Simulation summary

With PET-OMAD-S (machine-learned potential), we obtain for Al5P2AsSb2 (No. 8) an isotropic shear modulus μ (Hill approximation) of 34.78 GPa, an aggregate Young's modulus Y (VRH) of 88.58 GPa, a frequency of the highest optical mode at Γ in the computed cell of 414.1 cm⁻¹, an energy difference ΔE with respect to the Imm2 ordered configuration of -7.590 meV/atom, a Poisson's ratio (Hill) of 0.274 and a calculated Vickers hardness (empirical relation) of 5.251 GPa. Calculations on GaScN2 (No. 164) with rev-vdW-DF2 yield a mean atomic volume of 12.3 A^3/atom. Calculations on Na4TiVF10 (No. 12) with r2SCAN meta-GGA yield a largest local spin magnetic moment μ_spin of 2.192 μ_B. Calculations on LiAlO2 (No. 194) with DD-RSH-CAM yield a theoretical electronic band gap of 7.65 eV. Calculations on UIr2Ge2 (I4/mmm) with DFT-LDA (remark: not the ground state) yield a magnetic moment per atom of 0.41 μB/atom. With MACE-MPA-0 (machine-learned potential), we obtain for Ca2AlCrF10 (P-1) (at 6 GPa) a mean atomic volume of 12.6 A^3/atom. Calculations on NiAs-type AlAs (No. 194) (+1% biaxial strain in the (0001) plane) with r2SCAN meta-GGA yield an a-axis lattice constant of 3.799 Å, a unit cell dimension c of 5.869 Å, a density of 4.615 g/cm³, a mean nearest-neighbour (NN) spacing of 2.639 Å, a distance from arsenic to the closest atom in its first coordination shell of 2.639 Å and a d_max from As to its first coordination shell of 2.639 Å. Experimentally, unstrained AlAs (F-43m) has a density of 3.73 g/cm³ (300 K). With HSE12, we obtain for C54 RuAl2 (+2% biaxial strain in the (001) plane, other dimensions held) a theoretical Eg^dir of 1.829 eV. With DFT (PBEsol), we obtain for BaCa2Sn (Cmcm) (remark: without LO-TO splitting) a highest-frequency Γ mode without LO–TO splitting of 178 cm⁻¹. Calculations on InBAs2 (P3m1) with PET-OMat-S (machine-learned potential) yield a formation energy per atom of 0.25 eV atom⁻¹. Calculations on CsRbOsO4 (No. 82) (I-4 order with 100% unlike pairs) with HSE06 hybrid DFT yield a mean atomic volume of 27.8 A^3/atom. Calculations on SbSe2 (No. 205) with DFT-LDA (remark: doubtful: it includes the strain energy of another functional's geometry) yield a formation energy per atom of 0.00 eV atom⁻¹. With SCAN0, we obtain for In2Al10AsP7Sb4 (No. 8) (on the lattice of Ga2Al10AsP7Sb4) a theoretical electronic band gap of 1.54 eV. With SevenNet-0 (machine-learned potential), we obtain for SrCd5Bi4 (P-3m1) (-1% uniaxial strain along [11-20]) (remark: doubtful: the cells may differ in a second way, such as a distortion that only some of them made, so their differences needn't come from the stated change) a strain energy Es of -1.356 meV/atom and an applied uniaxial stress (σ > 0 for tension) of -0.049 GPa. With DFT (PBEsol), we obtain for monoclinic Cu2SiS3 (Cc) (+1.5% biaxial strain in the (001) plane) a mean atomic volume of 17.4 A^3/atom. With r2SCAN+D3(BJ), we obtain for ZrNiAs (No. 63) (+1.6% biaxial strain in the (001) plane) an electronic DOS in a window of about ±0.2 eV centered on the Fermi energy of 0.790 states/eV per atom, a strain energy Es of 5.083 meV/atom and a ⟨σ∥⟩ (tension positive) of 2.979 GPa. Calculations on Mg2Y3In (No. 164) with MS2 yield an electronic DOS in a window of about ±0.2 eV centered on the Fermi energy of 0.796 states/eV per atom. With DFT (PBEsol), we obtain for SnSO3 (No. 11) (on the lattice of PbSO3) a theoretical electronic band gap of 2.73 eV. With HSE06+D3(BJ), we obtain for C24H22N2O4 (P-1) a theoretical electronic band gap of 2.52 eV. With MACE-MPA-0 (machine-learned potential), we obtain for CaO6I2 (C2/c) (remark: without LO-TO splitting) a highest-frequency Γ mode without LO–TO splitting of 764 cm⁻¹. With DFT-LDA, we obtain for Fe6GaTl (No. 123) (-1.5% biaxial strain in the (001) plane) a mean atomic volume of 12.1 A^3/atom. With HSE06 hybrid DFT, we obtain for BiVCl6 (No. 148) (+2% uniaxial strain along [0001], other dimensions held) a largest local spin magnetic moment μ_spin of 1.882 μ_B. With rev-vdW-DF2, we obtain for Ga4TeSe3 (No. 186) a mean atomic volume of 26.3 A^3/atom. Calculations on Sc3HfZn4 (No. 123) with r2SCAN meta-GGA yield a single-crystal elastic constant C33 of 128.6 GPa, a single-crystal elastic constant C44 of 79.66 GPa, a Poisson's ratio (Hill) of 0.264, a polycrystalline P-wave velocity of 4.937 km/s, an isotropic aggregate VS of 2.795 km/s and an elastic-constant Debye temperature TD of 351.6 K. With r2SCAN+D3(BJ), we obtain for MoSTe (No. 186) an a-axis lattice constant of 3.346 Å, a unit cell dimension c of 13.08 Å, a density of 6.693 g/cm³ and a mean nearest-neighbour (NN) spacing of 2.519 Å. Calculations on ScCoC2 (No. 129) with revTPSS yield an electronic DOS in a window of about ±0.2 eV centered on the Fermi energy of 0.171 states/eV per atom. With r2SCAN meta-GGA, we obtain for CaZnSi (No. 194) (-0.75% biaxial strain in the (0001) plane) a strain perpendicular to the (0001) plane of 0.670 %. With MVS, we obtain for SeO4 (No. 15) (remark: not the ground state) a largest local spin magnetic moment μ_spin of 0.491 μ_B. With LAK, we obtain for Rb2SnBr2I2 (No. 139) a theoretical Eg^dir of 1.607 eV. Calculations on In6AsSb5 (Pmm2) with r2SCAN meta-GGA yield an isotropic shear modulus μ (Hill approximation) of 22.68 GPa, an aggregate Young's modulus Y (VRH) of 58.19 GPa, a Poisson's ratio (Hill) of 0.283, a calculated Vickers hardness (empirical relation) of 3.425 GPa, a polycrystalline P-wave velocity of 3.667 km/s and an isotropic aggregate VS of 2.018 km/s. With HSE06 hybrid DFT, we obtain for Sn2GeSe3 (No. 15) (remark: doubtful: it includes the strain energy of another functional's geometry) an energy difference ΔE with respect to the Immm ordered configuration of 1.118 meV/atom. With MS2, we obtain for Mg2RuH6 (No. 225) (at 12 GPa) a CBM effective mass of 0.75 mₑ.